r2SCAN gives Ta₄Al₅ [No. 139] a plasma frequency of 4.01 eV, a √⟨v_F²⟩ of 5.36 ×10⁵ m/s, a ρ_0 × λ of 17.5 ×10⁻¹⁶ Ω m², a lowest plasma frequency ω_p of 3.46 eV, a largest principal value of ω_p of 4.94 eV and a figure of merit ρλ along the optimal transport axis of 12.2 ×10⁻¹⁶ Ω m².
r2SCAN predicts that BaAgIn₃ [No. 63] has a n(In 5p) per atom summed over filled states of 2.3 and a barycentre of the filled part of the In 5p band referenced to the Fermi energy of -2.50 eV.
r2SCAN gives Sc₂TiB₆ [No. 191] a shear modulus of 224 GPa, a Young modulus of 498 GPa, a Poisson coefficient of 0.11, a crystallographic density D_x of 3.93 g/cm³, a hydrostatic bulk modulus of 213 GPa and a universal anisotropy index A^U of 0.12.
HSE06 predicts that AgMnTiS₄ [No. 74] has a theoretical band gap in one spin channel of 0.88 eV.
r2SCAN shifted to the HSE06 gap gives NaPuMoO₄(SeO₄) [No. 82] a refractive index perpendicular to the c axis at 589 nm of 2.00 and a refractive index along the c axis at 589 nm of 2.04.
r2SCAN gives CoIrPt₂ [No. 160] a mean atoms-in-molecules (AIM) basin volume for Co of 10.2 Å³, a mean atoms-in-molecules (AIM) basin volume for Ir of 15.3 Å³ and a mean atoms-in-molecules (AIM) basin volume for Pt of 15.5 Å³.
r2SCAN predicts that La₆RhIr [No. 163] has a n(Ir 5d) per atom summed over filled states of 7.9 and a barycentre of the filled part of the Ir 5d band referenced to the Fermi energy of -3.18 eV.
r2SCAN gives Y₄RhIn₁₂ [No. 229] a bare conduction-electron plasma energy E_p of 3.58 eV, an energy of the lowest-lying plasmon of 12.29 eV, a plasmonic quality factor −ε_1/ε_2 at 633 nm of 0.16, a solar energy absorption of an opaque layer of 35 %, a visible light transmittance of a 10 nm film of 17 % and an absorptive part ε_2 of the interband dielectric function averaged from 800 to 2500 nm of 51.